Computed values

cubic PtNiSc₂ (Fm3̄m) / r2SCAN / flat-surface solar absorptance 39 % / plasmonic quality factor −ε1/ε2 at 800 nm 1.48 / spectral reflectance at 800 nm 74 % / luminous transmittance in daylight (10 nm film) 52 %
Nd14Ti15O39S12 (C2) / r2SCAN, of the electrons alone, at long wavelengths / index of refraction 2.445 / optical anisotropy Δn 0.038
monoclinic SnLi₂Se₃ (Cc) / r2SCAN / D_calc 3.97 g/cm3 / energy relative to the most stable decomposition products -17 meV per atom / E_coh 3.30 eV per atom; vs experiment: SnLi2Se3 (monoclinic): density = 4.078 g/cm³ (single crystal, calculated from X-ray cell)
hexagonal GaIrLi (P6₃/mmc) / r2SCAN / flat-surface solar absorptance 37 % / plasmonic quality factor −ε1/ε2 at 633 nm 0.54 / spectral reflectance at 633 nm 61 % / luminous transmittance in daylight (10 nm film) 30 % / reflectivity difference ΔR between polarisations at λ = 633 nm 22 points / middle principal plasma frequency normalised by the highest 1
rhombohedral SnCaAsBr₃ (R3m) / r2SCAN+rVV10 / theoretical smallest direct gap 1.63 eV
hexagonal CuBaP (P6₃/mmc) / PBEsol with the coupling to phonons / Sommerfeld constant γ 1.41 mJ/(mol K²)
tetragonal Ni₂ZrSi₂ (I4/mmm) / PBEsol / smallest principal value of the phonon-limited resistivity tensor at 300 K 8.51 μΩ cm / maximum-to-minimum directional resistivity ratio 1.79 / resistivity due to phonon scattering at 77 K, calculated with Ziman's formula 1.55 μΩ cm / phonon-limited TCR at 300 K 0.382 % per K / Drude relaxation time at 300 K 14.7 fs / DFT-PBEsol intraband plasma frequency 5.26 eV
monoclinic ordered Hf₀.₅Zr₀.₅Se₃ (Pm) / HSE06+D3 / theoretical smallest direct gap 1.06 eV / theoretical Eg^SOC 0.59 eV / D_calc 6.90 g/cm3 / energy relative to the most stable decomposition products 0 meV per atom